formula	symmetry	method	net spin moment [μB per atom]
Rb2NiPdF6	Fm-3m	GGA-PBE	0.00
Ba3Ni2OsO9	R3m	r2SCAN+U	0.27